DFT results

| formula | space group | functional | remark | heat of formation [eV per atom] |
|---|---|---|---|---|
| tetragonal ZnAl$_2$SnN$_4$ | I$\bar{4}$ | DFT-r2SCAN | - | -0.85 |
| tetragonal AgZn$_2$AlO$_4$ | I$\bar{4}$2m | DFT-PBEsol | - | -1.63 |
| orthorhombic ZnBiI | Cmcm | HSE06+D3(BJ) | - | -0.39 |
| PtCoZnGa | F-43m | MACE-MPA-0 (machine-learned potential) | not the ground state | -0.36 |
| W2O2I3Br5 | P1 | r²SCAN+rVV10 | - | -1.09 |
| LaTiGaGe2 | I-4m2 | DFT-PBEsol | - | -0.64 |
| orthorhombic Ca$_2$ZnAl | Cmcm | DFT-r2SCAN | - | -0.26 |
| orthorhombic Pd$_3$O$_4$ | Cmmm | r²SCAN+rVV10 | - | -0.31 |
| cubic AuBiIn | F$\bar{4}$3m | PET-OMat-S (machine-learned potential) | - | -0.09 |
| orthorhombic HgInF$_5$ | Cmcm | PET-MAD-S 1.6 (machine-learned potential) | - | -2.27 |
| rhombohedral Co$_4$Sb$_4$TeSe$_3$ | R3 | MS2 | doubtful: it includes the strain energy of another functional's geometry | -0.40 |
| monoclinic CaLaN$_4$ | C2 | SCAN+rVV10 | doubtful: it includes the strain energy of another functional's geometry | -0.93 |
| rhombohedral Zn$_2$BiSbO$_6$ | R$\bar{3}$ | r²SCAN+rVV10 | - | -1.55 |
| orthorhombic TaW$_2$CN$_2$ | Amm2 | DFT (LDA) | doubtful: it includes the strain energy of another functional's geometry | -0.70 |
| cubic MgTiIrGa | F$\bar{4}$3m | DFT-HSE06 | - | -0.71 |
| orthorhombic Rb$_4$Br$_3$I | Cmmm | WC | doubtful: it includes the strain energy of another functional's geometry | -1.80 |
| Ti2Au2C | R-3m | DFT-HSE06 | doubtful: it includes the strain energy of another functional's geometry | -0.62 |
| cubic CuInGa$_4$O$_8$ | F$\bar{4}$3m | BEEF-vdW | doubtful: it includes the strain energy of another functional's geometry | -1.60 |
| Fe2RuAl3 | P4/mmm | DFT-HSE06 | doubtful: it relaxed to a cell whose proportions differ from the given one's by over 8% | -0.41 |
| tetragonal Li$_4$IrCu | I422 | PET-OMat-S (machine-learned potential) | - | -0.04 |
| tetragonal MgCd$_2$Zn$_2$Se$_5$ | I$\bar{4}$m2 | DFT-HSE06 | - | -0.93 |
| Cd4HgSeTe4 | Imm2 | optPBE-vdW | - | -0.38 |
| cubic MgScCu$_4$ | F$\bar{4}$3m | PET-OMat-S (machine-learned potential) | - | -0.23 |
| tetragonal NaHg$_2$GaS$_4$ | I$\bar{4}$2m | r²SCAN+D3(BJ)+SOC | - | -0.74 |
| Ti2N2Se | P-3m1 | LAK | doubtful: it includes the strain energy of another functional's geometry | -1.40 |
| trigonal Ag$_2$In$_3$ | P$\bar{3}$m1 | DFT-HSE06 | - | -0.01 |
| rhombohedral CaHgBr$_2$ | R$\bar{3}$m | MS-PBEl | doubtful: it relaxed to a cell whose proportions differ from the given one's by over 8% | -1.59 |
| orthorhombic Pb$_3$CdTe$_4$ | Cmmm | DFT-PBEsol | - | -0.33 |
| orthorhombic MgMn$_2$O$_3$ | Immm | DFT-PBEsol | not the ground state | -1.68 |
| monoclinic V$_2$CP$_2$ | C2/m | vdW-DF-cx | - | -0.57 |
| orthorhombic La$_2$Pt$_2$Hg | Immm | MS-B86bl | doubtful: it includes the strain energy of another functional's geometry | -0.94 |
| tetragonal Mg$_3$SnTe$_4$ | I$\bar{4}$2m | PET-OMAD-S (machine-learned potential) | - | -0.58 |